Computed values

formula  symmetry  system  theory  remark  top zone-centre optical mode [cm-1]
CdBa2F6  P-3m1  using the Ba2MgF6 cell parameters  r2SCAN+D4  without LO-TO splitting  516
Ni2VSi3  P-4m2  -  HSE06  without LO-TO splitting  388